Simulation summary

- FeScIrO6 in P-31c: r2SCAN mean Fe spin magnetic moment including the spin polarization it induces 4.51 μ_B, mean Ir spin magnetic moment including the spin polarization it induces 2.51 μ_B
- orthorhombic La$_2$Co$_2$GaC in Immm: r2SCAN (remark: With all its spins parallel, the crystal lies 14 meV per spin above this order in r2SCAN, which is far less than in the model. So its spins don't follow the model, and none of these values can be relied on) mean Co spin magnetic moment including the spin polarization it induces 0.44 μ_B
- tetragonal VCrCo$_2$ in P4/mmm: r2SCAN mean Cr spin magnetic moment including the spin polarization it induces 2.26 μ_B, mean Co spin magnetic moment including the spin polarization it induces 1.28 μ_B
- FeON in I4/mmm: r2SCAN mean Fe spin magnetic moment including the spin polarization it induces 4 μ_B
- monoclinic AuV$_2$O$_6$ in C2/c: r2SCAN mean Au spin magnetic moment including the spin polarization it induces 0.64 μ_B
- tetragonal Ba$_3$EuI$_8$ in I4/mmm: r²SCAN+U mean Eu spin magnetic moment including the spin polarization it induces 6.95 μ_B
- tetragonal CsLiMnS$_2$ in I-4m2: r2SCAN mean Mn spin magnetic moment including the spin polarization it induces 4.84 μ_B
- monoclinic Na$_2$CrHf$_2$S$_6$ in C2/m: r2SCAN mean Cr spin magnetic moment including the spin polarization it induces 4 μ_B
- monoclinic C$_{14}$H$_8$MnN$_8$ in C2/c: r²SCAN+rVV10 mean Mn spin magnetic moment including the spin polarization it induces 5 μ_B
- monoclinic Ca$_4$GeBi in C2/c: r2SCAN mean Bi spin magnetic moment including the spin polarization it induces 0.08 μ_B
- hexagonal Na$_3$LaMn$_3$O$_3$(AsO$_4$)$_3$ in P6$_3$/m: r²SCAN+U mean Mn spin magnetic moment including the spin polarization it induces 4 μ_B
- monoclinic RbCr$_2$HfO$_8$ in C2/m: r2SCAN mean Cr spin magnetic moment including the spin polarization it induces 0.50 μ_B
- monoclinic CsFeP$_2$S$_7$ in C2: r2SCAN mean Fe spin magnetic moment including the spin polarization it induces 4.91 μ_B
- monoclinic Gd$_5$Ru$_2$O$_{12}$ in C2/m: r2SCAN mean Ru spin magnetic moment including the spin polarization it induces 2.5 μ_B
- cubic Rh$_2$ZrIn in Fm-3m: r2SCAN mean Rh spin magnetic moment including the spin polarization it induces 0.22 μ_B
- Rb2NbBr5Cl in I4mm: r²SCAN+rVV10 mean Nb spin magnetic moment including the spin polarization it induces 1 μ_B
- Hf2CrAl in P4/mmm: r2SCAN mean Cr spin magnetic moment including the spin polarization it induces 0.71 μ_B
- triclinic C$_{16}$H$_{20}$Br$_6$N$_6$O$_2$Re in P-1: r²SCAN+rVV10 mean Re spin magnetic moment including the spin polarization it induces 3 μ_B
- BaCuP2O7 in P-1: r²SCAN+U mean Cu spin magnetic moment including the spin polarization it induces 1 μ_B
- trigonal KGd(SeO$_4$)$_2$ in P-3m1: r2SCAN mean Gd spin magnetic moment including the spin polarization it induces 7 μ_B
- rhombohedral Hf$_2$Mn$_3$Ge in R-3m: r2SCAN mean Mn spin magnetic moment including the spin polarization it induces 2.23 μ_B
- tetragonal Sr$_2$FeSbO$_6$ in I4/m: r2SCAN mean Fe spin magnetic moment including the spin polarization it induces 4.92 μ_B
- tetragonal BaAuF$_4$ in I4/mcm: r2SCAN mean Au spin magnetic moment including the spin polarization it induces 1 μ_B
- Sr2CoSbO6 in I4/mmm: r2SCAN mean Co spin magnetic moment including the spin polarization it induces 3.88 μ_B
- tetragonal Ti$_2$AuGa in P4/mmm: r2SCAN mean Ti spin magnetic moment including the spin polarization it induces 0.94 μ_B
- monoclinic Ag$_3$PdF$_6$ in P2$_1$/c: r2SCAN mean Pd spin magnetic moment including the spin polarization it induces 1 μ_B
- Gd(OH)2Br in P21/m: r²SCAN+rVV10 mean Gd spin magnetic moment including the spin polarization it induces 7 μ_B
- triclinic Mg$_{10}$FeO$_{11}$ in P-1: r²SCAN+U mean Fe spin magnetic moment including the spin polarization it induces 4 μ_B
- trigonal HgCrSbCl$_6$ in P312: r²SCAN+U+rVV10 mean Cr spin magnetic moment including the spin polarization it induces 3 μ_B
- triclinic VO(SO$_4$)·6H$_2$O in P-1: r²SCAN+U+rVV10 mean V spin magnetic moment including the spin polarization it induces 1 μ_B
- triclinic La$_2$ZnMoO$_6$ in P-1: r²SCAN+U mean Mo spin magnetic moment including the spin polarization it induces 2 μ_B
- LiFePtO4 in Imma: r²SCAN+U mean Fe spin magnetic moment including the spin polarization it induces 5 μ_B